First-principles data

Q: What does band alignment in G0W0 (on r2SCAN's bands) give for the (0001) surface of ZrNI (R-3m)?
A: The one-shot GW electron affinity at the most stable facet is 4.35 eV.